Task: estimate the DD-PBE0 on HSE06 geometries result for a Zr_Y-Hf_Y pair in C-type Y₂O₃ (charge +1, spin 1/2, on the Y site with 6 O at a mean 2.28 Å and the Y site with 6 O at a mean 2.28 Å, about C1 symmetry, nucleus: Zr with 6 O at 2.11 to 2.26 Å, part of the defect and with the most spin) (remark: hardly checked against measurements for such a metal; much of the isotropic part may be the PAW potential's error; the isotropic part is numerically unsure by about 3 MHz; the orbital term is left out, and may be large; the isotropic part lacks core polarization).
Answer: ⁹¹Zr isotropic hyperfine coupling constant -33.1 MHz

Task: estimate the r²SCAN+rVV10 result for an MFM capacitor at V = 0 (film: Pca21 Hf₀.₅Zr₀.₅O₂ (001), both electrodes: W (110)) (8-cation-plane ordered-alloy film, bcc W electrodes strained to the film's in-plane lattice, abrupt monodomain model, P referenced to cubic fluorite, P pointing up (bottom to top), one H interstitial between cation planes 3 and 4 counted from the bottom, 1 per 79 Å², charge-neutral supercell, layers numbered from the interface P points away from) (remark: not checked against measurements).
Answer: average cation Bader charge in cation layer 7 2.66 e and average cation Bader charge in cation layer 8 2.26 e

Q: What does ωB97M-V//ωB97X-D3(BJ) give for gaseous NiI2?
A: The ground-state multiplicity is 3.

Task: estimate the HSE06 (partly with r²SCAN force constants) + T-matrix and Boltzmann transport result for Asᵢ in 4H-SiC (P6₃mc, hexagonal) (polytype 4H, defect charge +5, defect conc. 1E20/cm3, temp. 300 K, RTA, excl. free-carrier scattering) (remark: the same calculation in r2SCAN missed its lab check on dopants that give free carriers; the defect's scattering is probably a little low; from a small supercell, whose images affect the defect strongly).
Answer: frequency below which phonons contribute 50% of κL 2.4 THz and MFP below which phonons contribute 50% of the lattice thermal conductivity 1800 nm

Q: What does r²SCAN+rVV10 give for WF₆ on AlN(101̄0) capped by one F per surface Al and one H per surface N (coverage 1.08 × 10¹⁴ cm⁻², molecular state)?
A: The surface distortion energy is 0.00 eV, the adsorbate contribution to the deformation energy is 0.02 eV, the interaction energy of the deformed adsorbate and surface is -0.50 eV and the nonlocal dispersion component of E_ads is -0.25 eV.

Task: estimate the r²SCAN result for an O atom (bonded to 2 In and 1 Ga; 2.58 Å from the defect) at two interstitial H from a split H2 (charge 0; as one H on metal and a hydroxyl; the metals nearest to either H are In at 1.8 Å, Ga at 2.6 Å, In at 2.7 Å, In at 2.7 Å and In at 2.8 Å) in amorphous indium-gallium oxide (2:1 In:Ga) (remark: not checked against measurements; a learned potential made the glass; with the core hole its sign may differ).
Answer: initial-state ΔBE(O 1s) vs. the O mean in the defect-free film -0.10 eV and O 1s binding energy shift without final-state effects, relative to the same atom in the absence of the defect -0.45 eV

Q: What does r²SCAN+rVV10 on rescaled rev-vdW-DF2 geometries give for Rh_Cu in the outermost atomic layer of Cu(111) (remark: the same calculation in rev-vdW-DF2 missed its lab check on pure metals)?
A: The substitutional formation energy E_form (Rh supplied by solid rhodium, Cu removed to solid copper) is 0.10 eV and the energy of the impurity at this site relative to the same kind of site 4.1 Å deep (negative means more stable here) is 0.20 eV.

Q: What does RPBE on r²SCAN+rVV10 geometries give for a shorted Mo(110)/w-Al₀.₆₇Sc₀.₃₃N(0001)/W(110) stack, listed bottom/film/top (8 cation planes thick, ordered alloy with zigzag chains of the rarer cation, bcc Mo and bcc W strained to fit the film, abrupt single-domain model, polarized toward the top interface) (remark: the same calculation in HSE06 missed its lab check)?
A: The EC − EF at the interface that the polarisation points away from is 0.95 eV, the electron injection barrier at the electrode to which the polarization points is 1.35 eV, the hole barrier height for polarization directed away from the interface is 2.06 eV and the hole SBH at the interface on the head side of the polarization vector is 1.67 eV.

Q: What does PBEsol give for the band of the symmetric Ru-Si stretch of SiH bonded to three Ru (one mode per cell) at the reacting site before the step SiH3* → SiH2* + H* (earlier: SiH4 dissociates at its bond to H) on bare Ru(0001) surface (A_cell = 1.0 nm²) (remark: such values missed their lab check in r2SCAN+rVV10; other bonds also changed, which the equation doesn't show)?
A: The ν̃_harm is 407 cm^-1.

Task: estimate the HSE06 on r²SCAN geometries result for Mg-substituted InAlP₂ (P-4m2, 12.5% of the Al sublattice, dopant concentration 1.4×10²¹ cm⁻³) (ordered alloy, periodic dopants in charge state q = 0, undoped lattice parameters from r2SCAN, w/o SOC) (remark: not checked against measurements).
Answer: host-core-aligned shift of the valence band maximum (VBM) with doping 0.086 eV, spectral weight retained by the valence band edge 97 %, proportion of the VBM wavefunction residing on Mg 0.5 %, doping-induced conduction band edge shift (aligned at the host cores) 0.074 eV, fraction of spectral weight preserved at the conduction band edge 98 % and atom-projected weight of Mg at the conduction band edge EC 0.7 %

Task: estimate the r²SCAN + Landauer transport result for the Σ5 (210)[001] symmetric tilt GB in CsCl-type NiAl with Mn on Ni sites (areal solute density 2.73 atoms/nm²) (remark: this method missed its lab check on pure metals' clean boundaries; what a magnetic solute adds depends strongly on the functional; may not be converged).
Answer: spin-up areal resistance 1.68 fΩ m² and spin-resolved specific resistance (spin down) 3.07 fΩ m²

Task: estimate the HSE06-D3//r²SCAN+rVV10 result for atomic N adsorbed on bare amorphous HfO2 (coverage 0.84 per nm²) (remark: not checked against measurements; one small patch, and a learned potential made the glass; a bond of the surface opens).
Answer: adsorption energy (negative if bound) -2.04 eV and adsorption energy referenced to half a gas-phase N₂ molecule 2.86 eV

Q: What does PBE0-D3(BJ)/SMD//B3LYP-D4 give for H₃O⁺-assisted hydrolysis of Si(OH)F₂–OSiH₃ (a cluster mimicking SiO₂) at the Si–O bond in water (with 6 extra explicit water molecules and 1 M etchant, via an associative route) (remark: this method missed its lab check; probably too high, as the hydronium must stay beside the bond)?
A: The ΔG of the reactant complex vs. separated reactants (25 °C) is 18.8 kJ/mol, the Gibbs free energy change at 25 °C from the separated reactants to transition state 1 (Si-O bond-forming step) is 51.3 kJ/mol, the Gibbs energy change from the separated reactants to the first intermediate (adduct) at 25 °C is 35.1 kJ/mol, the relative free energy of the second transition structure (H transfer) at 25 °C, with the sum of the isolated reactants set to zero is 40.4 kJ/mol, the ΔG(IM2) relative to isolated reactants (adduct, T = 25 °C) is 34.0 kJ/mol and the relative Gibbs energy of the third transition state (hydrogen transfer, 25 °C, separated reactants = 0) is 57.2 kJ/mol.

Task: estimate the DD-PBE0 on r²SCAN geometries result for Ir_i in a-Si:H ([H] = 10 at.%) (charge state q = 0, lowest-energy site per supercell, averaged over supercells) (remark: not checked against measurements; a learned potential made the glass; an electronic state is unsure; the glass settled further in some cells).
Answer: E_sol (ref. free Ir atom) -8.09 eV

Q: What does harmonic transition-state theory on r²SCAN+rVV10//rev-vdW-DF2 give for Rh(CH₂CHCH₂)₃* + H* -> Rh(CH₂CHCH₂)₂* + CH₃CHCH₂* on Rh (100) (remark: the same calculation in rev-vdW-DF2 missed its lab check on barriers; a bond is so stretched that an adsorbate may be little more than its pieces; the saddle is only one stage's, and another may be higher; the barrier may be far too high, as the path may not begin at the reactant's lowest pose; the path may not begin at the reactant's pose; DFT didn't follow the whole path; the saddle is mainly another motion than the bond's breaking)?
A: The base-10 logarithm of the per-site forward rate constant in s⁻¹ at 200 °C and unit coverages is 0.1, the base-10 logarithm of the per-site forward rate constant in s⁻¹ at 300 °C and unit coverages is 2.3 and the base-10 logarithm of the per-site forward rate constant in s⁻¹ at 400 °C and unit coverages is 3.9.

Q: What does r²SCAN with HSE06 band edges + a polaron self-interaction correction give for Be_Zn in MgZnO₂ (Pmc2₁, orthorhombic) (atomically ordered alloy)?
A: The ZPL of the conduction-band-to-defect transition (initial charge state +1) is 3.41 eV, the Franck-Condon shift dFC for capture of an electron by a center of charge +1 is 1.28 eV, the average phonon energy for electron capture in charge state +1 is 46 meV, the Huang–Rhys factor S (lower bound, electron capture, q = +1) is 27.8, the configuration-coordinate crossing-point barrier for electron capture by the +1 charge state is 0.89 eV and the free-to-bound emission linewidth at 300 K (electron capture in charge state +1) is 0.68 eV.

Q: What does harmonic transition-state theory on RPBE//rev-vdW-DF2 give for the reaction Ir(hfac)(CO)2* → Ir(CO)2* + hfac* on Ir(111) precovered with 7.4 Si per nm² (1.61 nm² cell, hfac: hexafluoroacetylacetonate) (remark: the surface itself rearranges; only an estimate, as no saddle converged; may be too fast, as any rise to the separated fragments isn't counted)?
A: The log10(kf/s⁻¹) at 200 °C is -4.8, the log10(kf/s⁻¹) at 300 °C is -1.7 and the log10(kf/s⁻¹) at 400 °C is 0.4.

Q: What does RPBE at r²SCAN's lattice give for Liᵢ in wurtzite ZnO (q = +1, C3v)?
A: The average Li–O bond length over 3 bonds to the defect Li is 1.949 Å.

Task: estimate the r²SCAN+rVV10 result for the band of the rock of NH2 bonded to Si (mixed with the Si-N stretch of NH2 bonded to Si; motion of the slab's own bonds; the higher in wavenumber of 2 such; 5 modes per cell) at the reacting site before the step N-MoF5* + NH3 → N-MoF4(NH2)* + HF (earlier: MoF6 binds at N-H and loses F as HF; one surface proton had also moved) on β-Si₃N₄(0001) with NH₂ and NH coverages of 6.0 and 6.0 nm⁻² (A_cell = 1.5 nm²) (remark: such values missed their lab check in r2SCAN+rVV10).
Answer: ω_harm (intensity-weighted mean) 869 cm^-1 and harmonic wavenumber with deuterium substituted for hydrogen 713 cm^-1

Task: estimate the LAK on r²SCAN geometries result for an O atom (bonded to 2 In and 2 Ga; 2.65 Å from the defect) at an O vacancy holding one H (charge -1; as H on metal; the missing O was bonded to 1 In and 2 Ga; nearest metals Ga at 2.0 Å, Ga at 2.2 Å, In at 2.3 Å, In at 2.8 Å and In at 3.5 Å) in amorphous indium-gallium oxide (1:1 In:Ga) (remark: such values missed their lab check; a learned potential made the glass; metals trap two of the electrons, and in HSE06 such forms are almost never as stable as charge +1; includes a lasting rearrangement of the glass).
Answer: ¹⁷O quadrupole coupling constant (C_Q) 3.01 MHz

Q: What does transition-state theory on r²SCAN+rVV10 give for the reaction Si-N + HBr → Si-Br + H-N of one molecule with one Si-N bond in amorphous phase of Hf₂Si₂O₅N₂ (at one 1.75 Å bond picked for a low transition state and as typical, with the attacked Si bonded to 2 O and 2 N, and the leaving N to 3 Si at angles of 110° and 120° to the bond) (remark: not checked against measurements; a learned potential made the glass; other bonds change too; the search is unsure in glasses with a metal; the attacked bond doesn't fully break; a higher saddle may lie on the way; no tunnelling or back reaction)?
A: The base-10 logarithm of the per-bond reaction rate in s⁻¹ under equilibrium with the gas phase (p = 1 bar, T = 400 °C) is -8.7 and the base-10 logarithm of the per-bond reaction rate in s⁻¹ under equilibrium with the gas phase (p = 1 bar, T = 900 °C) is -2.9.

Task: estimate the r²SCAN result for interstitial H near the interface of amorphous La2O3 on amorphous SiO2 (1.6 Å into the amorphous La2O3 from interface 1, bonded to 1 La + 1 O at charge +1, bonded to 3 La at charge -1) (remark: one site in one model; a metastable level in HSE06; the H stays a proton, with its electrons on the stack's own atoms; not converged with the cell's size; its depth differs with its charge; the same calculation in HSE06 missed its lab check).
Answer: Fermi level above the amorphous La₂O₃ VBM at which charge states 0 and -1 have equal formation energy 1.10 eV

Q: What does r²SCAN+rVV10 on rescaled r²SCAN geometries give for I bound to the Ni vacancy in Ni₃Si (Pm3̄m, cubic) (I coordinated by 11 Ni and 1 Si, one Si displaced from its site onto the Ni sublattice, vacancy formation energy included, I referenced to I2 gas and removed Ni to elemental Ni) (remark: not checked against measurements)?
A: The solution energy without ZPE correction is 4.86 eV and the ΔE_sol (with r2SCAN ZPE correction) is 4.89 eV.

Task: estimate the PBEsol result for the band of the Si-C stretch of CH3 bonded to Si (one mode per cell) at the reacting site after the step SiH3CH3(g) → SiH3* + CH3* (at the two atoms of one dimer (bare Si and bare Ge)) on otherwise H-passivated Si(001)-(2×1) surface (A_cell = 2.4 nm²) (remark: the product may have lower forms).
Answer: ν̃_harm 681 cm^-1